{"formula": "fcc Ni", "xc": "WC", "total magnetic moment per atom [Bohr magnetons per atom]": 0.66, "lab value": "saturation moment per atom = 0.6 μB (bulk value)"}